{"formula": "the gas-phase dissociative ionization e⁻ + ZrF2(NMe2) → ZrF2 + NMe2⁺ + 2 e⁻", "xc": "CCSD(T)//ωB97X-D3(BJ)", "remark": "not checked against measurements; a ground state's spin is unsure; the ion is taken intact, though it has a lower isomer", "0 K thermochemical limit for the reaction [eV]": 13.20}
{"formula": "gas-phase dissociative electron attachment e⁻ + SiEtCl2 → SiCl2 + C2H5⁻", "xc": "CCSD(T)//ωB97X-D3(BJ)", "remark": "not checked against measurements", "0 K thermochemical limit for the reaction [eV]": 2.10}
{"formula": "the gas-phase dissociative electron attachment e⁻ + AlClI → AlCl + I⁻", "xc": "CCSD(T)//ωB97X-D3(BJ)", "remark": "not checked against measurements", "0 K thermochemical limit for the reaction [eV]": -1.45}
{"formula": "CH2Br + Br⁺ + 2e⁻ channel in the electron ionization of gas-phase CH2Br2", "xc": "ωB97M-V//ωB97X-D3(BJ)", "0 K thermochemical limit for the reaction [eV]": 14.40}
{"formula": "gas-phase electron-impact dissociative ionization e + SeHBr → SeH⁺ + Br + 2e", "xc": "CCSD(T)//ωB97X-D3(BJ)", "remark": "not checked against measurements", "0 K thermochemical limit for the reaction [eV]": 11.78}
{"formula": "gas-phase negative ion formation via e⁻ + TiH2Cl → TiHCl⁻ + H", "xc": "B2GP-PLYP-D3(BJ)//ωB97X-D3(BJ)", "remark": "not checked against measurements; a ground state's spin is unsure", "0 K thermochemical limit for the reaction [eV]": 1.61}
{"formula": "gas-phase dissociative ionization e⁻ + C2HF3 → CF2=CH + F⁺ + 2 e⁻", "case": "parent molecule: trifluoroethylene", "xc": "ωB97M-V//ωB97X-D3(BJ)", "0 K thermochemical limit for the reaction [eV]": 22.61}
{"formula": "the gas-phase dissociative electron attachment e⁻ + nPrSH → nPr⁻ + SH", "case": "parent molecule: 1-propanethiol", "xc": "PBE0-D3(BJ)//ωB97X-D3(BJ)", "remark": "not checked against measurements", "0 K thermochemical limit for the reaction [eV]": 3.26}
{"formula": "gas-phase DEA reaction RuO2 + e⁻ → RuO + O⁻", "xc": "PBE0-D3(BJ)//ωB97X-D3(BJ)", "remark": "not checked against measurements", "0 K thermochemical limit for the reaction [eV]": 3.59}
{"formula": "gas-phase ion-pair formation e⁻ + SiMe2F2 → SiMeF2⁺ + CH3⁻ + e⁻", "xc": "r2SCAN-D4//ωB97X-D3(BJ)", "remark": "not checked against measurements", "0 K thermochemical limit for the reaction [eV]": 11.78}
{"formula": "gas-phase electron-impact dissociative ionization e + PtF5 → PtF4⁺ + F + 2e", "xc": "PBE0-D3(BJ)//ωB97X-D3(BJ)", "remark": "not checked against measurements", "0 K thermochemical limit for the reaction [eV]": 13.74}
{"formula": "gas-phase electron-impact dissociative ionization B(PH3) + e⁻ → B⁺ + PH3 + 2e⁻", "xc": "CCSD(T)//ωB97X-D3(BJ)", "remark": "not checked against measurements; a ground state's spin is unsure", "0 K thermochemical limit for the reaction [eV]": 8.61}
{"formula": "RuH(PF3)4 + H⁺ + 2e⁻ channel in the electron ionization of gas-phase RuH2(PF3)4", "xc": "B2GP-PLYP-D3(BJ)//ωB97X-D3(BJ)", "remark": "not checked against measurements", "0 K thermochemical limit for the reaction [eV]": 16.68}
{"formula": "gas-phase dissociative ionization e⁻ + BEt2Cl → BEtCl⁺ + C2H5 + 2 e⁻", "xc": "CCSD(T)//ωB97X-D3(BJ)", "remark": "not checked against measurements", "0 K thermochemical limit for the reaction [eV]": 10.92}
{"formula": "the gas-phase dissociative electron attachment e⁻ + SiH2(NEt2) → SiH(NEt2) + H⁻", "xc": "PBE0-D3(BJ)//ωB97X-D3(BJ)", "remark": "not checked against measurements", "0 K thermochemical limit for the reaction [eV]": 1.63}
{"formula": "gas-phase ion-pair formation e⁻ + Ta(NtBu)(NMe2)3 → Ta(NMe2)3⁺ + NtBu⁻ + e⁻", "xc": "ωB97M-V//ωB97X-D3(BJ)", "remark": "not checked against measurements", "0 K thermochemical limit for the reaction [eV]": 10.85}